Simulation summary

Formula & Case & Theory & Remark & Initial-state O 1s core-level shift (CLS) from the mean O binding energy in the defect-free film [eV] & Initial-state ΔBE(O 1s) vs. the same atom without the defect [eV] \\
\hline
In-Ga-O in the amorphous phase (In:Ga at. ratio 1:2) & O atom (bonded to 2 In and 1 Ga; 3.66 Å from the defect) at an O vacancy holding two H (charge +2; as one H on metal and a hydroxyl; the missing O was bonded to 2 In and 1 Ga; nearest metals Ga at 1.9 Å, In at 2.3 Å, In at 2.4 Å, In at 3.4 Å and Ga at 3.5 Å) & r²SCAN & not checked against measurements; a learned potential made the glass; includes a lasting rearrangement of the glass; without the cell's charged background, about 0.2 eV higher per unit of positive charge; with the core hole its sign may differ & -0.03 & 0.10 \\
amorphous mixed oxide of indium, gallium and zinc in the atomic proportions 1:3:6 & O atom (bonded to 1 Ga and 3 Zn; 3.22 Å from the defect) at an O vacancy (charge +2; the missing O was bonded to 1 Ga and 3 Zn; nearest metals Zn at 1.7 Å, Ga at 2.3 Å, Ga at 2.6 Å, Zn at 2.8 Å and Zn at 2.8 Å) & r²SCAN & not checked against measurements; a learned potential made the glass; includes a lasting rearrangement of the glass; without the cell's charged background, about 0.2 eV higher per unit of positive charge; with the core hole its sign may differ & 0.49 & 0.04 \\
amorphous In-Zn oxide (In:Zn = 2:1) & O atom (bonded to 3 In and 1 Zn; 3.81 Å from the defect) at interstitial H (charge -1; as H on metal; nearest metals Zn at 1.8 Å, In at 1.9 Å, Zn at 2.3 Å, Zn at 2.9 Å and In at 3.5 Å) & r²SCAN & not checked against measurements; a learned potential made the glass; usually not the lowest form at this charge; without the cell's charged background, about 0.2 eV higher per unit of positive charge; with the core hole its sign may differ & -0.06 & -0.15 \\
amorphous In-Ga-Zn oxide (In:Ga:Zn = 3:2:1) & O atom (bonded to 2 Ga and 1 Zn; 2.81 Å from the defect) at an O vacancy holding one H (charge -1; as H on metal; the missing O was bonded to 2 In, 1 Ga and 1 Zn; nearest metals Ga at 1.9 Å, Zn at 2.1 Å, In at 2.2 Å, In at 2.4 Å and In at 3.6 Å) & r²SCAN & not checked against measurements; a learned potential made the glass; it may ionize in a larger cell; metals trap two of the electrons, and in HSE06 such forms are almost never as stable as charge +1; without the cell's charged background, about 0.2 eV higher per unit of positive charge; with the core hole its sign may differ & 0.31 & 0.01 \\
non-crystalline In₂O₃ & O atom (neighbours In at 2.15 Å (which has 5 O), In at 2.16 Å (6 O), In at 2.25 Å (4 O), In at 2.34 Å (5 O); 2.33 Å from the defect) at an O vacancy (charge 0; the missing O was bonded to 4 In; nearest metals In at 1.7 Å, In at 2.2 Å, In at 2.3 Å, In at 2.6 Å and In at 3.8 Å) & r²SCAN & not checked against measurements; a learned potential made the glass; it may ionize in a larger cell; includes a lasting rearrangement of the glass; with the core hole its sign may differ & 0.57 & 0.40 \\
In-Ga-O in the amorphous phase (In:Ga at. ratio 3:1) & O atom (bonded to 3 In and 1 Ga; to 3 In without the defect; 3.20 Å from the defect) at interstitial H (charge -1; as a hydroxyl; nearest metals In at 2.6 Å, In at 2.6 Å, In at 2.9 Å, In at 3.2 Å and In at 3.5 Å) & r²SCAN & not checked against measurements; a learned potential made the glass; metals trap two of the electrons, and in HSE06 such forms are almost never as stable as charge +1; without the cell's charged background, about 0.2 eV higher per unit of positive charge; with the core hole its sign may differ & -0.19 & -0.13 \\
In-Ga-O in the amorphous phase (In:Ga at. ratio 2:1) & O atom (bonded to 4 In; 3.06 Å from the defect) at interstitial H (charge -1; as a hydroxyl; nearest metals In at 2.6 Å, In at 2.6 Å, In at 2.8 Å, In at 2.9 Å and In at 3.3 Å) & r²SCAN & not checked against measurements; a learned potential made the glass; metals trap two of the electrons, and in HSE06 such forms are almost never as stable as charge +1; without the cell's charged background, about 0.2 eV higher per unit of positive charge; with the core hole its sign may differ & 0.04 & 0.14 \\
In-Zn-O in the amorphous phase (In:Zn at. ratio 1:2) & O atom (bonded to 1 In and 3 Zn; 2.85 Å from the defect) at an O vacancy (charge 0; the missing O was bonded to 2 In and 1 Zn; nearest metals Zn at 1.6 Å, In at 1.7 Å, In at 1.8 Å, In at 3.3 Å and Zn at 3.6 Å) & r²SCAN & not checked against measurements; a learned potential made the glass; with the core hole its sign may differ & 0.05 & 0.12 \\
In-Zn-O in the amorphous phase (In:Zn at. ratio 5:1) & O atom (bonded to 3 In; to 4 In without the defect; 3.26 Å from the defect) at an O vacancy with one H 3.7 Å away (charge -1; as H on metal; the missing O was bonded to 3 In; the metals nearest to the vacant site are In at 1.9 Å, In at 2.0 Å, In at 2.4 Å, In at 2.7 Å and Zn at 4.0 Å) & r²SCAN & not checked against measurements; a learned potential made the glass; the structure isn't a minimum in HSE06; it may ionize in a larger cell; metals trap two of the electrons, and in HSE06 such forms are almost never as stable as charge +1; without the cell's charged background, about 0.2 eV higher per unit of positive charge; with the core hole its sign may differ & -0.45 & -0.46 \\
Ga-Zn-O in the amorphous phase (Ga:Zn at. ratio 5:1) & O atom (bonded to 3 Ga; 3.26 Å from the defect) at interstitial H (charge -1; as a hydroxyl; nearest metals Ga at 2.3 Å, Ga at 2.3 Å, Zn at 3.0 Å, Ga at 3.0 Å and Ga at 3.1 Å) & r²SCAN & not checked against measurements; a learned potential made the glass; the structure isn't a minimum in HSE06; metals trap two of the electrons; without the cell's charged background, about 0.2 eV higher per unit of positive charge; with the core hole its sign may differ & -0.08 & -0.12 \\
amorphous mixed oxide of indium, gallium and zinc in the atomic proportions 10:1:1 & O atom (bonded to 3 In; 3.49 Å from the defect) at an O vacancy (charge 0; the missing O was bonded to 4 In; nearest metals In at 1.5 Å, In at 1.9 Å, In at 2.4 Å, In at 2.6 Å and In at 3.7 Å) & r²SCAN & not checked against measurements; a learned potential made the glass; includes a lasting rearrangement of the glass; with the core hole its sign may differ & 0.14 & -0.02 \\
amorphous mixed oxide of indium, gallium and zinc in the atomic proportions 3:1:2 & O atom (bonded to 1 In, 1 Ga and 1 Zn; 2.48 Å from the defect) at interstitial H (charge +1; as a hydroxyl; nearest metals Zn at 2.3 Å, Zn at 2.5 Å, Zn at 2.8 Å, Ga at 3.1 Å and Zn at 3.1 Å) & r²SCAN & not checked against measurements; a learned potential made the glass; without the cell's charged background, about 0.2 eV higher per unit of positive charge; with the core hole its sign may differ & 0.15 & 0.02 \\
Ga-Zn-O in the amorphous phase (Ga:Zn at. ratio 2:1) & O atom (bonded to 1 Ga and 2 Zn; 3.32 Å from the defect) at interstitial H (charge +1; as a hydroxyl; nearest metals Zn at 2.4 Å, Ga at 2.4 Å, Ga at 2.6 Å, Zn at 2.6 Å and Ga at 2.8 Å) & r²SCAN & not checked against measurements; a learned potential made the glass; includes a lasting rearrangement of the glass; without the cell's charged background, about 0.2 eV higher per unit of positive charge; with the core hole its sign may differ & -0.47 & -0.04 \\
In-Ga-O in the amorphous phase (In:Ga at. ratio 1:1) & O atom (bonded to 1 In and 2 Ga; 3.89 Å from the defect) at interstitial H (charge +1; as a hydroxyl; nearest metals In at 2.7 Å, In at 2.7 Å, In at 2.8 Å, Ga at 3.0 Å and Ga at 3.4 Å) & r²SCAN & not checked against measurements; a learned potential made the glass; without the cell's charged background, about 0.2 eV higher per unit of positive charge; with the core hole its sign may differ & 0.46 & 0.06 \\
In-Ga-O in the amorphous phase (In:Ga at. ratio 1:5) & O atom (bonded to 1 In and 2 Ga; 3.29 Å from the defect) at an O vacancy (charge +2; the missing O was bonded to 1 In and 2 Ga; nearest metals Ga at 2.1 Å, Ga at 2.3 Å, In at 2.4 Å, Ga at 3.1 Å and Ga at 3.2 Å) & r²SCAN & not checked against measurements; a learned potential made the glass; includes a lasting rearrangement of the glass; without the cell's charged background, about 0.2 eV higher per unit of positive charge; with the core hole its sign may differ & -0.05 & -0.12 \\
amorphous mixed oxide of indium, gallium and zinc in the atomic proportions 2:3:1 & O atom (bonded to 2 Ga and 1 Zn; 2.64 Å from the defect) at an O vacancy holding two H (charge +2; as one H on metal and a hydroxyl; the missing O was bonded to 1 In, 2 Ga and 1 Zn; nearest metals Ga at 1.8 Å, Ga at 2.3 Å, In at 2.4 Å, Zn at 2.8 Å and Ga at 3.4 Å) & r²SCAN & not checked against measurements; a learned potential made the glass; without the cell's charged background, about 0.2 eV higher per unit of positive charge; with the core hole its sign may differ & 0.69 & 0.59 \\
non-crystalline Ga₂O₃ & O atom (neighbours Ga at 1.81 Å (which has 4 O), Ga at 1.83 Å (4 O), Ga at 1.90 Å (3 O); 3.01 Å from the defect) at an O vacancy with one H 2.6 Å away (charge -1; as H on metal; the missing O was bonded to 4 Ga; the metals nearest to the vacant site are Ga at 1.5 Å, Ga at 1.8 Å, Ga at 2.3 Å, Ga at 2.3 Å and Ga at 3.3 Å) & r²SCAN & not checked against measurements; a learned potential made the glass; metals trap two of the electrons; without the cell's charged background, about 0.2 eV higher per unit of positive charge; with the core hole its sign may differ & -0.23 & -0.65 \\
amorphous In-Ga-Zn oxide (In:Ga:Zn = 5:1:6) & O atom (neighbours Ga at 1.86 Å (which has 4 O), Zn at 2.03 Å (3 O), In at 2.15 Å (6 O), Zn at 2.45 Å (5 O); 3.5 Å from the defect) at an O vacancy with one H 3.7 Å away (charge -1; as H on metal; the missing O was bonded to 2 In and 2 Zn; the metals nearest to the vacant site are Zn at 1.8 Å, In at 2.0 Å, Zn at 2.3 Å, In at 2.7 Å and In at 3.4 Å) & r²SCAN & not checked against measurements; a learned potential made the glass; it may ionize in a larger cell; metals trap two of the electrons, and in HSE06 such forms are almost never as stable as charge +1; without the cell's charged background, about 0.2 eV higher per unit of positive charge; with the core hole its sign may differ & -0.41 & -0.70 \\
amorphous In-Ga-Zn oxide (In:Ga:Zn = 1:3:2) & O atom (bonded to 3 Ga; to 3 Ga and 1 Zn without the defect; 2.28 Å from the defect) at an O vacancy (charge 0; the missing O was bonded to 1 In, 2 Ga and 1 Zn; nearest metals In at 1.6 Å, Ga at 2.0 Å, Zn at 2.1 Å, Ga at 2.2 Å and Zn at 3.6 Å) & r²SCAN & not checked against measurements; a learned potential made the glass; with the core hole its sign may differ & 0.20 & 0.43 \\
amorphous In-Ga-Zn oxide (In:Ga:Zn = 1:4:1) & O atom (bonded to 3 Ga; 2.82 Å from the defect) at an O vacancy (charge 0; the missing O was bonded to 1 In and 2 Ga; nearest metals In at 1.2 Å, Ga at 1.6 Å, Ga at 3.2 Å, Ga at 3.3 Å and Ga at 3.4 Å) & r²SCAN & not checked against measurements; a learned potential made the glass; includes a lasting rearrangement of the glass; with the core hole its sign may differ & 0.50 & 0.15 \\
amorphous mixed oxide of indium, gallium and zinc in the atomic proportions 2:1:1 & O atom (bonded to 4 In; 3.72 Å from the defect) at interstitial H (charge +1; as a hydroxyl; nearest metals Zn at 2.5 Å, In at 2.5 Å, Ga at 2.7 Å, In at 2.7 Å and In at 2.9 Å) & r²SCAN & not checked against measurements; a learned potential made the glass; includes a lasting rearrangement of the glass; without the cell's charged background, about 0.2 eV higher per unit of positive charge; with the core hole its sign may differ & -0.13 & 0.05 \\
non-crystalline InGaZnO₄ & O atom (bonded to 1 In and 3 Zn; 3.02 Å from the defect) at interstitial H (charge +1; as a hydroxyl; nearest metals Zn at 2.6 Å, In at 2.6 Å, Ga at 2.6 Å, In at 2.7 Å and Zn at 2.8 Å) & r²SCAN & not checked against measurements; a learned potential made the glass; includes a lasting rearrangement of the glass; without the cell's charged background, about 0.2 eV higher per unit of positive charge; with the core hole its sign may differ & 0.12 & 0.44 \\
Ga-Zn-O in the amorphous phase (Ga:Zn at. ratio 1:2) & O atom (bonded to 2 Ga and 1 Zn; 2.80 Å from the defect) at interstitial H (charge -1; as H on metal; nearest metals Ga at 1.6 Å, Zn at 2.9 Å, Zn at 3.1 Å, Ga at 3.2 Å and Zn at 3.4 Å) & r²SCAN & not checked against measurements; a learned potential made the glass; usually not the lowest form at this charge; without the cell's charged background, about 0.2 eV higher per unit of positive charge; with the core hole its sign may differ & -0.10 & -0.40 \\
amorphous In-Ga-Zn oxide (In:Ga:Zn = 1:1:2) & O atom (bonded to 1 Ga and 3 Zn; 3.06 Å from the defect) (the higher in shift of 2 such) at interstitial H (charge -1; as H on metal; nearest metals Zn at 1.6 Å, In at 1.9 Å, Ga at 2.5 Å, Ga at 3.0 Å and Ga at 3.4 Å) & r²SCAN & not checked against measurements; a learned potential made the glass; usually not the lowest form at this charge; includes a lasting rearrangement of the glass; without the cell's charged background, about 0.2 eV higher per unit of positive charge; with the core hole its sign may differ & 0.24 & 0.11 \\
amorphous In-Ga-Zn oxide (In:Ga:Zn = 2:1:3) & O atom (bonded to 2 In and 2 Zn; 3.61 Å from the defect) at interstitial H (charge -1; as a hydroxyl; nearest metals Zn at 2.6 Å, Zn at 2.6 Å, In at 2.6 Å, In at 2.8 Å and In at 2.8 Å) & r²SCAN & not checked against measurements; a learned potential made the glass; it may ionize in a larger cell; metals trap two of the electrons, and in HSE06 such forms are almost never as stable as charge +1; includes a lasting rearrangement of the glass; without the cell's charged background, about 0.2 eV higher per unit of positive charge; with the core hole its sign may differ & 0.17 & 0.01 \\